DFT results

Q: What does r2SCAN+U give for YMnF₅ (C2/c, monoclinic)?
A: The shear modulus is 30.3 GPa, the E-modulus is 81.5 GPa, the ν is 0.35, the theoretical density is 3.65 g/cm3, the incompressibility K is 87.0 GPa and the elastic anisotropy index Aᵁ is 4.5.

Q: What does DFT-r2SCAN give for η8-Cu₅Sn₄?
A: The E_form is 0.02 eV atom⁻¹.

Task: estimate the r2SCAN+rVV10 shifted to the HSE06 gap result for Ba3Te2S (Immm).
Answer: long-wavelength refractive index 2.27, optical dielectric constant 5.17, refractive index at 589 nm 2.46, static electronic birefringence 0.011, 589 nm birefringence 0.015 and direct optical absorption onset E_onset at 1 μm⁻¹ 2.68 eV

Task: estimate the r2SCAN+U result for HfVF₆ (Fm-3m, cubic).
Answer: Hf–F nearest-neighbor distance 2.00 Å and V–F nearest-neighbor distance 2.07 Å

Q: What does DFT-r2SCAN give for ZnVO₃F (P2₁/m, monoclinic)?
A: The F 2p PDOS per atom integrated over occupied states is 5.7 and the occupied F 2p band centre relative to the VBM is -3.13 eV.

Q: What does DFT-r2SCAN give for YGeS (P4/nmm, tetragonal)?
A: The imaginary part of the dielectric constant due to interband transitions at 0.5 eV is 4.6, the imaginary part of the dielectric constant due to interband transitions at 0.75 eV is 2.7, the imaginary part of the dielectric constant due to interband transitions at 1 eV is 2.9, the imaginary part of the dielectric constant due to interband transitions at 1.25 eV is 7.9, the imaginary part of the dielectric constant due to interband transitions at 1.5 eV is 14 and the imaginary part of the dielectric constant due to interband transitions at 2 eV is 4.3.

Task: estimate the r2SCAN+U shifted to the HSE06 gap result for Ruddlesden-Popper Sr₃Mn₂O₇.
Answer: calculated excess of the optical onset over the energy gap 0.25 eV, direct optical absorption onset E_onset at 10 μm⁻¹ 2.69 eV, linear absorption coefficient (direct transitions, 589 nm) 0.00 per μm and photovoltaic efficiency limit of a 0.5 μm film from direct optical transitions 12.1 %

Q: What does DFT-r2SCAN give for Sc₄Ni₂Al (P6₃/mmc, hexagonal)?
A: The average volume per atom is 18.2 Å3/atom.

Q: What does DFT-r2SCAN give for NbCoRuZn (F-43m)?
A: The intraband plasma frequency is 2.62 eV, the rms Fermi velocity ⟨v_F²⟩^(1/2) is 4.29 ×10⁵ m/s and the bulk resistivity × electron mean free path is 31.9 ×10⁻¹⁶ Ω m².

Task: estimate the DFT-r2SCAN result for Pd8Ge (I4/mmm).
Answer: dNN(Pd–Pd) 2.70 Å and Pd–Ge nearest-neighbor distance 2.72 Å

Q: What does DFT-r2SCAN give for RhPdPt₂ (P4/mmm, tetragonal)?
A: The density of states at the Fermi level is 1.35 per eV per atom.

Q: What does DFT-r2SCAN give for Sc₂Hf₃Fe₂ (C2/m, monoclinic)?
A: The density of states at the Fermi level is 0.80 per eV per atom.